{"compound": "rhombohedral lanthanum aluminate", "system": "N(O)-H(i), ground-state structure at each charge state q", "method": "HSE06", "remark": "rough, as the host's stress is far from linear; the pair may not be bound; not checked against measurements", "pressure coefficient of the transition level's height above the valence band (0/-2) [meV/GPa]": 14, "pressure coefficient of the transition level's depth below the conduction band (0/-2) [meV/GPa]": -23}